DFT results

Pb4P2IBr (No. 10) by r²SCAN -> ⟨dNN⟩ (Pb site, 6-fold coordination) 3.159 angstrom
Pb6Se3TeS2 (No. 12) by HSE06 -> ⟨dNN⟩ (Pb site, 6-fold coordination) 3.085 angstrom
Y2Co2RhPb (No. 12) by PBEsol -> ⟨dNN⟩ (Pb site, 6-fold coordination) 2.620 angstrom
Pb2TeSe4S2 (No. 5) by r2SCAN+rVV10 -> ⟨dNN⟩ (Pb site, 6-fold coordination) 2.932 angstrom
K2PbBr4 (No. 12) by HSE06 -> ⟨dNN⟩ (Pb site, 6-fold coordination) 3.048 angstrom
MgPb3S4 (C2/m) by HSE06 -> ⟨dNN⟩ (Pb site, 6-fold coordination) 2.979 angstrom
SnPb2SiO8 (No. 12) by r²SCAN -> ⟨dNN⟩ (Pb site, 6-fold coordination) 2.155 angstrom
Pb5S4Se (C2/m) by r²SCAN -> ⟨dNN⟩ (Pb site, 6-fold coordination) 3.008 angstrom
PbNb2O6 (No. 12) by HSE06 -> ⟨dNN⟩ (Pb site, 6-fold coordination) 2.545 angstrom
PbSbTe3 (No. 11) by r2SCAN+rVV10 -> ⟨dNN⟩ (Pb site, 6-fold coordination) 3.179 angstrom
SnPbSi2O8 (No. 10) by r²SCAN -> ⟨dNN⟩ (Pb site, 6-fold coordination) 2.131 angstrom